At the r2SCAN + spin-orbit coupling level, Sc2TaFe in P4mm shows an anisotropy constant K of 4.77 MJ/m³, a magnetocrystalline anisotropy energy of 2.3 meV per magnetic atom, an anisotropy field of 53 T, a κ (magnetic hardness) of 10.84 and a theoretical maximum energy product of 10 kJ/m³.
At the r2SCAN + spin-orbit coupling level, LaNiRuP2 in I-4m2 shows an anisotropy constant K of -0.23 MJ/m³ and a magnetocrystalline anisotropy energy of -0.060 meV per magnetic atom.
According to r2SCAN + spin-orbit coupling, Sc₂VInC in #123 has an anisotropy constant K of -0.071 MJ/m³ and a magnetocrystalline anisotropy energy of -0.038 meV per magnetic atom.
According to r2SCAN + spin-orbit coupling, CoFeS₄ in #14 has an anisotropy constant K of 0.13 MJ/m³ and a magnetocrystalline anisotropy energy of 0.065 meV per magnetic atom.
At the r2SCAN + spin-orbit coupling level, NbFeGa in #74 shows an anisotropy constant K of 0.55 MJ/m³, a magnetocrystalline anisotropy energy of 0.15 meV per magnetic atom, an anisotropy field of 2.2 T, a κ (magnetic hardness) of 1.32 and a theoretical maximum energy product of 79 kJ/m³.
At the r2SCAN + spin-orbit coupling level, TiMnGa₅ in #123 shows an anisotropy constant K of -0.25 MJ/m³ and a magnetocrystalline anisotropy energy of -0.17 meV per magnetic atom.
At the r2SCAN + spin-orbit coupling level, V2FeRu in P4/mmm shows an anisotropy constant K of -0.14 MJ/m³ and a magnetocrystalline anisotropy energy of -0.046 meV per magnetic atom.
At the r2SCAN + spin-orbit coupling level, Y₄CoCu₃ in #25 shows an anisotropy constant K of 0.037 MJ/m³ and a magnetocrystalline anisotropy energy of 0.040 meV per magnetic atom.
At the r2SCAN + spin-orbit coupling level, RhPt₆Au in #12 shows an anisotropy constant K of 2.75 MJ/m³, a magnetocrystalline anisotropy energy of 2.1 meV per magnetic atom, an anisotropy field of 21 T, a κ (magnetic hardness) of 5.77 and a theoretical maximum energy product of 21 kJ/m³.
At the r2SCAN + spin-orbit coupling level, Cr3Se2S2 in C2/m shows an anisotropy constant K of 0.065 MJ/m³, a magnetocrystalline anisotropy energy of 0.018 meV per magnetic atom, an anisotropy field of 0.19 T, a κ (magnetic hardness) of 0.33 and a theoretical maximum energy product of 103 kJ/m³.
At the r2SCAN + spin-orbit coupling level, V₃Mn₂ in #123 shows an anisotropy constant K of -0.094 MJ/m³ and a magnetocrystalline anisotropy energy of -0.0084 meV per magnetic atom.
According to r2SCAN + spin-orbit coupling, ZrCoAs2 in P4/nmm has an anisotropy constant K of 0.067 MJ/m³ and a magnetocrystalline anisotropy energy of 0.027 meV per magnetic atom.
At the r2SCAN + spin-orbit coupling level, CoNi₇ in #187 shows an anisotropy constant K of -0.12 MJ/m³ and a magnetocrystalline anisotropy energy of -0.0076 meV per magnetic atom.
According to r2SCAN + spin-orbit coupling, ZrTi₅Mn₄ in #123 has an anisotropy constant K of -0.047 MJ/m³ and a magnetocrystalline anisotropy energy of -0.011 meV per magnetic atom.
At the r2SCAN + spin-orbit coupling level, YMgCo in #63 shows an anisotropy constant K of 0.11 MJ/m³ and a magnetocrystalline anisotropy energy of 0.046 meV per magnetic atom.
At the r2SCAN + spin-orbit coupling level, K3Na3VI8 in R-3m shows an anisotropy constant K of 0.0049 MJ/m³ and a magnetocrystalline anisotropy energy of 0.018 meV per magnetic atom.